DFT results

The reaction [C4H9O3P]H* + Ru(EtCp)(dmpd) → [C4H9O3P]Ru(EtCp)* + Hdmpd (Ru(EtCp)(dmpd) = (2,4-dimethylpentadienyl)(ethylcyclopentadienyl)ruthenium) at a full inhibitor layer of butylphosphonic acid (bound by BuPO3H2 + OH* → PC4H10O3* + H2O; 3.4 per nm²) on OH-terminated amorphous SiO<sub>2</sub> (4.1 OH nm⁻²) (lateral cell area 1.45 nm², under 10 Pa of gas) was studied in transition-state theory on HSE06-D3(BJ)//r²SCAN+rVV10 (remark: not checked against measurements; one patch of a glass that a learned potential made; the separated products may be too high; the slab has a lower form; with estimated vibrations), where its log10 of the desorption rate constant of the gaseous product in s⁻¹ at 250 °C equals 5.7.